r2SCAN meta-GGA gives Al on Zr's site next to C on O's site in monoclinic ZrO2 (P21/c) (remark: the host may rearrange around Al_Zr–C_O(+5); Al_Zr–C_O(+5) may not be converged) a metastable transition level ε(5+/4+) measured from the VBM of 2.36 eV.